Crystal; System; Functional; Remark; E_seg at the most stable site (reference: most stable site in bulk Rh, negative = bound) [eV]
titanium at the Σ5 [001](210) symmetrical tilt grain boundary in fcc rhodium; 1.24 solute atoms per nm²; RPBE; the same calculation in r2SCAN missed its lab check; -0.07